First-principles data

Calculations on an O atom (bonded to 1 In, 1 Ga and 1 Zn; 3.36 Å from the defect) at interstitial H (charge -1; as H on metal; nearest metals Ga at 1.6 Å, Zn at 2.0 Å, Ga at 2.6 Å, Ga at 2.9 Å and Ga at 3.0 Å) in a-InGaZnO (In:Ga:Zn = 1:3:2) with r²SCAN (remark: not checked against measurements; a learned potential made the glass; usually not the lowest form at this charge; without the cell's charged background, about 0.2 eV higher per unit of positive charge; with the core hole its sign may differ) yield an initial-state O 1s binding-energy shift (relative to its element's mean in the defect-free film) of -0.23 eV and an initial-state O 1s binding-energy shift (relative to the same atom without the defect) of -0.04 eV. Calculations on an O atom (bonded to 2 In and 2 Ga; 2.98 Å from the defect) at an O vacancy (charge 0; the missing O was bonded to 1 In, 1 Ga and 2 Zn; nearest metals Zn at 1.4 Å, Zn at 1.7 Å, In at 2.3 Å, Ga at 2.7 Å and Ga at 3.1 Å) in a-InGaZnO4 obtained at a quenching rate of 3 K ps⁻¹ with r²SCAN (remark: not checked against measurements; a learned potential made the glass; includes a lasting rearrangement of the glass; with the core hole its sign may differ) yield an initial-state O 1s binding-energy shift (relative to its element's mean in the defect-free film) of 0.56 eV and an initial-state O 1s binding-energy shift (relative to the same atom without the defect) of 0.25 eV. Calculations on an O atom (bonded to 2 In, 1 Ga and 1 Zn; to 3 In and 1 Ga without the defect; 2.82 Å from the defect) at an O vacancy holding one H (charge +1; as H on metal; the missing O was bonded to 1 In, 1 Ga and 1 Zn; nearest metals Zn at 1.7 Å, In at 2.1 Å, Ga at 2.5 Å, Ga at 3.0 Å and Zn at 3.6 Å) in amorphous In-Ga-Zn oxide (In:Ga:Zn = 2:1:1) with r²SCAN (remark: not checked against measurements; a learned potential made the glass; includes a lasting rearrangement of the glass; without the cell's charged background, about 0.2 eV higher per unit of positive charge; with the core hole its sign may differ) yield an initial-state O 1s binding-energy shift (relative to its element's mean in the defect-free film) of 0.39 eV and an initial-state O 1s binding-energy shift (relative to the same atom without the defect) of 0.16 eV. Calculations on interstitial H (charge +1) in a-InGaZnO (In:Ga:Zn = 2:1:3) with r²SCAN (remark: not checked against measurements; a learned potential made the glass; without the cell's charged background, about 0.2 eV higher per unit of positive charge; with the core hole its sign may differ; some sites include a lasting rearrangement of the glass) yield an initial-state O 1s binding-energy shift (averaged over the O other than a hydroxyl's within 4 Å of the defect, relative to the same atoms without it, mean over 8 sites) of 0.08 eV, an initial-state O 1s binding-energy shift (averaged over the O other than a hydroxyl's within 4 Å of the defect, relative to the same atoms without it, lowest of 8 sites) of -0.03 eV and an initial-state O 1s binding-energy shift (averaged over the O other than a hydroxyl's within 4 Å of the defect, relative to the same atoms without it, highest of 8 sites) of 0.18 eV. With r²SCAN, we obtain for an O atom (of a hydroxyl; neighbours Zn at 1.98 Å (which has 5 O), Ga at 2.02 Å (5 O); H at 0.964 Å; 0.96 Å from the defect) at interstitial H (charge -1; as a hydroxyl; nearest metals Zn at 2.5 Å, Ga at 2.5 Å, In at 2.6 Å, Zn at 2.6 Å and Zn at 2.9 Å) in a-InGaZnO (In:Ga:Zn = 1:3:6) (remark: not checked against measurements; a learned potential made the glass; metals trap two of the electrons, and in HSE06 such forms are almost never as stable as charge +1; includes a lasting rearrangement of the glass; without the cell's charged background, about 0.2 eV higher per unit of positive charge; with the core hole its sign may differ) an initial-state O 1s binding-energy shift (relative to its element's mean in the defect-free film) of 0.03 eV and an initial-state O 1s binding-energy shift (relative to the same atom without the defect) of 0.47 eV. With r²SCAN, we obtain for interstitial H (charge -1; with two electrons trapped on metals) in In-Ga-O in the amorphous phase (In:Ga at. ratio 1:5) (remark: not checked against measurements; a learned potential made the glass; without the cell's charged background, about 0.2 eV higher per unit of positive charge; with the core hole its sign may differ; some sites include a lasting rearrangement of the glass; most sites are probably less stable than at charge +1) an initial-state O 1s binding-energy shift (averaged over the O other than a hydroxyl's within 4 Å of the defect, relative to the same atoms without it, mean over 8 sites) of -0.10 eV, an initial-state O 1s binding-energy shift (averaged over the O other than a hydroxyl's within 4 Å of the defect, relative to the same atoms without it, lowest of 8 sites) of -0.30 eV and an initial-state O 1s binding-energy shift (averaged over the O other than a hydroxyl's within 4 Å of the defect, relative to the same atoms without it, highest of 8 sites) of 0.00 eV. Calculations on an O atom (neighbours Zn at 2.05 Å (which has 4 O), Zn at 2.06 Å (4 O), In at 2.13 Å (5 O), In at 2.38 Å (5 O); 2.29 Å from the defect) at an O vacancy holding one H (charge +1; as H on metal; the missing O was bonded to 3 In and 1 Ga; nearest metals Ga at 1.8 Å, In at 2.4 Å, In at 2.5 Å, In at 2.5 Å and Ga at 3.6 Å) in amorphous In-Ga-Zn oxide (In:Ga:Zn = 2:1:2) with r²SCAN (remark: not checked against measurements; a learned potential made the glass; without the cell's charged background, about 0.2 eV higher per unit of positive charge; with the core hole its sign may differ) yield an initial-state O 1s binding-energy shift (relative to its element's mean in the defect-free film) of 0.38 eV and an initial-state O 1s binding-energy shift (relative to the same atom without the defect) of 0.58 eV. With r²SCAN, we obtain for an O atom (bonded to 4 In; 2.52 Å from the defect) at an O vacancy holding one H (charge -1; as H on metal; the missing O was bonded to 4 In; nearest metals Ga at 1.6 Å, In at 2.2 Å, In at 2.3 Å, In at 2.6 Å and In at 3.7 Å) in In-Ga-O in the amorphous phase (In:Ga at. ratio 3:1) (remark: not checked against measurements; a learned potential made the glass; it may ionize in a larger cell; metals trap two of the electrons, and in HSE06 such forms are almost never as stable as charge +1; without the cell's charged background, about 0.2 eV higher per unit of positive charge; with the core hole its sign may differ) an initial-state O 1s binding-energy shift (relative to its element's mean in the defect-free film) of 0.28 eV and an initial-state O 1s binding-energy shift (relative to the same atom without the defect) of 0.09 eV.